compound & system & method & remark & result \\
\hline
amorphous form of Ga$_{2}$O$_{3}$ & O atom (of a hydroxyl; neighbours Ga at 1.97 Å (which has 5 O), Ga at 2.14 Å (5 O), Ga at 2.16 Å (4 O); H at 1.001 Å; 1.0 Å from the defect) at interstitial H (charge -1; as a hydroxyl; nearest metals Ga at 2.6 Å, Ga at 2.6 Å, Ga at 2.8 Å, Ga at 2.8 Å and Ga at 2.9 Å) & r2SCAN meta-GGA & such values missed their lab check; a learned potential made the glass; metals trap two of the electrons, and in HSE06 such forms are almost never as stable as charge +1; the sign means little, as η is near 1 & quadrupole coupling C_Q of ¹⁷O 3.79 MHz; field-gradient asymmetry η 0.99 \\
amorphous InGaZnO4 & O atom (bonded to 2 In and 1 Ga; to 2 In, 1 Ga and 1 Zn without the defect; 3.32 Å from the defect) at interstitial H (charge -1; as a hydroxyl; nearest metals Ga at 2.3 Å, In at 2.4 Å, Ga at 2.4 Å, Ga at 2.6 Å and In at 3.0 Å) & LAK on r2SCAN geometries & such values missed their lab check; a learned potential made the glass; metals trap two of the electrons, and in HSE06 such forms are almost never as stable as charge +1; includes a lasting rearrangement of the glass & quadrupole coupling C_Q of ¹⁷O 4.47 MHz \\
In-Zn-O in the amorphous phase (In:Zn at. ratio 1:3) & O atom (neighbours Zn at 2.03 Å (which has 5 O), In at 2.04 Å (5 O), Zn at 2.05 Å (4 O), Zn at 2.11 Å (4 O); 2.87 Å from the defect) at interstitial H (charge -1; as H on metal; nearest metals Zn at 1.7 Å, Zn at 1.8 Å, In at 2.7 Å, Zn at 2.7 Å and Zn at 2.9 Å) & r2SCAN meta-GGA & such values missed their lab check; a learned potential made the glass; usually not the lowest form at this charge; the sign means little, as η is near 1 & quadrupole coupling C_Q of ¹⁷O 2.19 MHz; field-gradient asymmetry η 0.94 \\
amorphous oxide with a metal composition of In:Ga:Zn = 3:1:1 & O atom (bonded to 4 In at 2.02 to 2.54 Å), sample 3, generated by quenching, no defect introduced & r2SCAN with semicore states & such values missed their lab check; a learned potential made the glass & quadrupole coupling C_Q of ¹⁷O 3.81 MHz \\
amorphous In-Ga-Zn oxide (In:Ga:Zn = 1:3:2) & O atom (bonded to 3 Ga and 1 Zn; 3.08 Å from the defect) at an O vacancy holding one H (charge +1; as H on metal; the missing O was bonded to 1 Ga and 3 Zn; nearest metals Ga at 1.7 Å, Zn at 2.1 Å, Zn at 2.1 Å, Zn at 2.3 Å and Ga at 3.0 Å) & r2SCAN meta-GGA & such values missed their lab check; a learned potential made the glass & quadrupole coupling C_Q of ¹⁷O -2.99 MHz; field-gradient asymmetry η 0.46 \\
amorphous In-Ga-Zn oxide (In:Ga:Zn = 2:1:1) & O atom (bonded to 3 In and 1 Zn at 1.92 to 2.28 Å), defect-free, quenched sample 1 & r2SCAN with semicore states & such values missed their lab check; a learned potential made the glass & quadrupole coupling C_Q of ¹⁷O 1.77 MHz \\
amorphous In-Ga-Zn oxide (In:Ga:Zn = 2:1:3) & O atom (bonded to 1 In, 1 Ga and 1 Zn at 1.87 to 2.03 Å), defect-free, quenched sample 2 & LAK on r2SCAN geometries & such values missed their lab check; a learned potential made the glass & quadrupole coupling C_Q of ¹⁷O 4.89 MHz \\
In-Ga-O in the amorphous phase (In:Ga at. ratio 1:1) & O atom (bonded to 1 In and 2 Ga at 1.82 to 2.18 Å), sample 3, generated by quenching, no defect introduced & r2SCAN meta-GGA & such values missed their lab check; a learned potential made the glass & quadrupole coupling C_Q of ¹⁷O 4.61 MHz; field-gradient asymmetry η 0.51 \\
amorphous oxide with a metal composition of In:Ga:Zn = 1:1:2 & O atom (bonded to 1 Ga and 2 Zn; 3.40 Å from the defect) at an O vacancy (charge +2; the missing O was bonded to 2 In and 2 Zn; nearest metals Zn at 2.0 Å, In at 2.4 Å, In at 2.4 Å, Zn at 3.0 Å and Ga at 3.4 Å) & LAK on r2SCAN geometries & such values missed their lab check; a learned potential made the glass; includes a lasting rearrangement of the glass & quadrupole coupling C_Q of ¹⁷O -4.01 MHz \\
Ga-Zn-O in the amorphous phase (Ga:Zn at. ratio 2:1) & O atom (bonded to 2 Ga and 2 Zn; 2.98 Å from the defect) at an O vacancy holding one H (charge -1; as H on metal; the missing O was bonded to 3 Ga; nearest metals Ga at 1.8 Å, Ga at 2.4 Å, Ga at 2.5 Å, Ga at 2.6 Å and Zn at 3.0 Å) & r2SCAN meta-GGA & such values missed their lab check; a learned potential made the glass; metals trap two of the electrons, and in HSE06 such forms are almost never as stable as charge +1 & quadrupole coupling C_Q of ¹⁷O -3.37 MHz; field-gradient asymmetry η 0.47 \\
Ga-Zn-O in the amorphous phase (Ga:Zn at. ratio 5:1) & O atom (bonded to 4 Ga at 1.89 to 2.12 Å), sample 2, generated by quenching, no defect introduced & LAK on r2SCAN geometries & such values missed their lab check; a learned potential made the glass & quadrupole coupling C_Q of ¹⁷O 2.09 MHz \\
amorphous oxide with a metal composition of In:Ga:Zn = 5:1:3 & O atom (bonded to 3 In and 1 Zn; 3.02 Å from the defect) at an O vacancy (charge 0; the missing O was bonded to 4 In; nearest metals In at 1.7 Å, In at 1.9 Å, In at 2.1 Å, In at 2.6 Å and Zn at 3.2 Å) & r2SCAN meta-GGA & such values missed their lab check; a learned potential made the glass; it may ionize in a larger cell & quadrupole coupling C_Q of ¹⁷O 2.74 MHz; field-gradient asymmetry η 0.49 \\
amorphous In-Ga-Zn oxide (In:Ga:Zn = 1:4:1) & O atom (bonded to 1 In and 2 Ga; 2.66 Å from the defect) at interstitial H (charge -1; as a hydroxyl; nearest metals Ga at 2.4 Å, In at 2.4 Å, Ga at 2.6 Å, Ga at 2.7 Å and Ga at 3.3 Å) & r2SCAN meta-GGA & such values missed their lab check; a learned potential made the glass; metals trap two of the electrons, and in HSE06 such forms are almost never as stable as charge +1; includes a lasting rearrangement of the glass & quadrupole coupling C_Q of ¹⁷O 6.03 MHz; field-gradient asymmetry η 0.35 \\
amorphous form of In$_{2}$O$_{3}$ & O atom (bonded to 4 In at 2.15 to 2.24 Å) (the lower in coupling of 2 such), sample 3, generated by quenching, no defect introduced & HSE06 on r2SCAN geometries & such values missed their lab check; a learned potential made the glass & quadrupole coupling C_Q of ¹⁷O -3.10 MHz \\
In-Zn-O in the amorphous phase (In:Zn at. ratio 1:1) & O atom (bonded to 2 In and 2 Zn at 2.04 to 2.10 Å), sample 4, generated by quenching, no defect introduced & r2SCAN meta-GGA & such values missed their lab check; a learned potential made the glass; the sign means little, as η is near 1 & quadrupole coupling C_Q of ¹⁷O 2.99 MHz; field-gradient asymmetry η 0.92 \\
amorphous oxide with a metal composition of In:Ga:Zn = 2:2:1 & O atom (bonded to 4 In; 3.74 Å from the defect) at interstitial H (charge +1; as a hydroxyl; nearest metals Zn at 2.5 Å, Zn at 2.6 Å, Ga at 2.7 Å, In at 2.7 Å and In at 2.9 Å) & HSE06 on r2SCAN geometries & such values missed their lab check; a learned potential made the glass & quadrupole coupling C_Q of ¹⁷O -2.14 MHz \\
amorphous In-Zn oxide (In:Zn = 2:1) & O atom (bonded to 3 In and 1 Zn; 3.64 Å from the defect) at an O vacancy (charge +2; the missing O was bonded to 3 In; nearest metals In at 2.2 Å, In at 2.2 Å, In at 2.8 Å, In at 3.3 Å and In at 3.6 Å) & LAK on r2SCAN geometries & such values missed their lab check; a learned potential made the glass; includes a lasting rearrangement of the glass & quadrupole coupling C_Q of ¹⁷O 3.92 MHz \\
Ga-Zn-O in the amorphous phase (Ga:Zn at. ratio 1:5) & O atom (bonded to 1 Ga and 2 Zn; 3.28 Å from the defect) at an O vacancy holding one H (charge -1; as H on metal; the missing O was bonded to 1 Ga and 3 Zn; nearest metals Zn at 1.4 Å, Zn at 1.9 Å, Zn at 2.0 Å, Ga at 2.3 Å and Zn at 3.3 Å) & HSE06 on r2SCAN geometries & such values missed their lab check; a learned potential made the glass; it may ionize in a larger cell; metals trap two of the electrons, and in HSE06 such forms are almost never as stable as charge +1 & quadrupole coupling C_Q of ¹⁷O 5.56 MHz \\
amorphous oxide with a metal composition of In:Ga:Zn = 1:3:6 & O atom (neighbours Ga at 1.82 Å (which has 4 O), Ga at 1.84 Å (4 O), Zn at 2.12 Å (4 O); 2.24 Å from the defect) at an O vacancy (charge +2; the missing O was bonded to 1 Ga and 3 Zn; nearest metals Zn at 1.9 Å, Zn at 2.4 Å, Ga at 2.8 Å, Zn at 3.0 Å and Zn at 3.1 Å) & LAK on r2SCAN geometries & such values missed their lab check; a learned potential made the glass & quadrupole coupling C_Q of ¹⁷O 5.14 MHz; field-gradient asymmetry η 0.15 \\
amorphous oxide with a metal composition of In:Ga:Zn = 10:1:1 & O atom (bonded to 3 In and 1 Zn; 3.74 Å from the defect) at interstitial H (charge -1; as a hydroxyl; nearest metals Zn at 2.5 Å, In at 2.6 Å, In at 2.6 Å, In at 3.0 Å and In at 3.3 Å) & r2SCAN meta-GGA & such values missed their lab check; a learned potential made the glass; it may ionize in a larger cell; metals trap two of the electrons, and in HSE06 such forms are almost never as stable as charge +1 & quadrupole coupling C_Q of ¹⁷O -2.84 MHz; field-gradient asymmetry η 0.31 \\
amorphous oxide with a metal composition of In:Ga:Zn = 1:1:4 & O atom (bonded to 1 In and 3 Zn; 3.90 Å from the defect) at an O vacancy (charge +2; the missing O was bonded to 1 Ga and 3 Zn; nearest metals Zn at 2.2 Å, Zn at 2.4 Å, Ga at 2.4 Å, Zn at 2.6 Å and Ga at 3.1 Å) & LAK on r2SCAN geometries & such values missed their lab check; a learned potential made the glass & quadrupole coupling C_Q of ¹⁷O -3.12 MHz \\
Ga-Zn-O in the amorphous phase (Ga:Zn at. ratio 1:1) & O atom (bonded to 3 Zn; 3.22 Å from the defect) at an O vacancy holding one H (charge +1; as H on metal; the missing O was bonded to 2 Ga and 2 Zn; nearest metals Ga at 1.8 Å, Zn at 2.0 Å, Ga at 2.5 Å, Zn at 2.7 Å and Zn at 2.9 Å) & HSE06 on r2SCAN geometries & such values missed their lab check; a learned potential made the glass & quadrupole coupling C_Q of ¹⁷O 4.57 MHz \\
amorphous Ga-Zn oxide (Ga:Zn = 1:2) & O atom (bonded to 1 Ga and 3 Zn; 2.76 Å from the defect) at an O vacancy holding one H (charge -1; as H on metal; the missing O was bonded to 1 Ga and 3 Zn; nearest metals Zn at 1.5 Å, Zn at 1.6 Å, Zn at 1.8 Å, Zn at 2.0 Å and Zn at 3.3 Å) & LAK on r2SCAN geometries & such values missed their lab check; a learned potential made the glass; metals trap two of the electrons, and in HSE06 such forms are almost never as stable as charge +1 & quadrupole coupling C_Q of ¹⁷O -1.77 MHz \\
amorphous oxide with a metal composition of In:Ga:Zn = 1:2:1 & O atom (bonded to 2 Ga and 1 Zn at 1.84 to 1.98 Å), sample 2, generated by quenching, no defect introduced & r2SCAN with semicore states & such values missed their lab check; a learned potential made the glass & quadrupole coupling C_Q of ¹⁷O 5.21 MHz \\